Computed values

We ran r²SCAN on tetragonal Al2MgSe4 in I-42m and found that its direction-averaged hole mass m_h (harmonic mean) is 1.051 m₀, its arithmetic mean of the Voigt and Reuss shear moduli is 20.88 GPa, its aggregate Young's modulus Y (VRH) is 53.64 GPa, its elastic stiffness c11 is 63.81 GPa, its elastic stiffness c12 is 47.04 GPa and its elastic stiffness c13 is 26.19 GPa.
When Na2TlPS4 in I-42m is calculated with GGA-PBEsol (remark: doubtful), the direction-averaged hole mass m_h (harmonic mean) is 0.728 m₀.
We ran r²SCAN on triclinic Hg2Cu4Si2Te5S3 in P1 (remark: doubtful) and found that its direction-averaged hole mass m_h (harmonic mean) is 0.298 m₀.
When Al4PAsSb2 in Amm2 is calculated with WC, the direction-averaged hole mass m_h (harmonic mean) is 0.212 m₀.
When monoclinic Mg8Si3GeO16 in Pm is calculated with r²SCAN, the direction-averaged hole mass m_h (harmonic mean) is 2.182 m₀ and the alloy formation enthalpy from the Pnma parent compounds Mg2SiO4 and Mg2GeO4 is 2.691 meV per atom.
We ran r²SCAN+rVV10 on monoclinic Mo2SSe2Te in Cm and found that its direction-averaged hole mass m_h (harmonic mean) is 1.165 m₀.
When K2TeBr4 in I4/mmm is calculated with GGA-PBEsol (remark: doubtful), the direction-averaged hole mass m_h (harmonic mean) is 3.903 m₀.
When monoclinic TcKO3 in P21/m is calculated with BEEF-vdW (remark: doubtful), the direction-averaged hole mass m_h (harmonic mean) is 5.691 m₀.